crystal	space group	theory	remark	formation energy [eV atom⁻¹]
ScBi	No. 198	vdW-DF-cx	doubtful: it includes the strain energy of another functional's geometry	-0.63
FePt₄Co₄	No. 139	DFT-PBEsol	-	-0.10
MnMoPtNi	Pmmm	RPA@PBEsol	doubtful: it includes the strain energy of another functional's geometry	-0.16
Na₂CdSiSeS₃	No. 35	DFT-r2SCAN	-	-1.03